First-principles data

Within AK13, MnTlFrF5 (space group Pmmm) is found to have a magnetic moment of 0.0 μB per atom.

NiSr2O2Cl2 (space group I4/mmm) (AFM, alternating (110) planes) was studied in PBEsol, where its magnetic moment equals 0.0 μB per atom.